| crystal | space group | case | functional | result |
|---|---|---|---|---|
| hexagonal Mg3La3Pt2Li | P-62m | - | GGA-PBEsol | density of states within about 0.2 eV of the Fermi energy 0.705 states/eV per atom |
| Ga2Al2N3As | Cm | on the lattice of Ga2Al2N3P | r²SCAN | density of states within about 0.2 eV of the Fermi energy 0.052 states/eV per atom |
| TiNb4 | Fmmm | - | r²SCAN | density of states within about 0.2 eV of the Fermi energy 1.462 states/eV per atom |
| monoclinic RhCuZn4 | C2/m | - | GGA-PBEsol | density of states within about 0.2 eV of the Fermi energy 0.337 states/eV per atom; Voigt–Reuss–Hill shear modulus 38.97 GPa; modulus of elasticity (Hill average) 107.1 GPa; polycrystalline Poisson's ratio ν (Hill average) 0.374; polycrystalline longitudinal elastic wave velocity vl 4.618 km s⁻¹; polycrystalline shear wave velocity 2.071 km s⁻¹ |